DFT results

crystal	space group	case	functional	result	lab value
zinc-blende HgSe	F-43m, cubic	arsenic dopant on a mercury site (As(Hg)), 1 in every 16 substituted	r2SCAN+SOC	calculated largest spacing between adjacent energy levels near the Fermi level 0.362 eV; calculated electronic gap between occupied and empty levels 0.000 eV	undoped HgSe (F-43m): band gap = 0.0 eV (zero-gap material)
Mg15Sc	P-6m2	-	GGA-PBEsol	average DOS within approximately ±0.4 eV of the Fermi level 0.500 states/eV per atom	-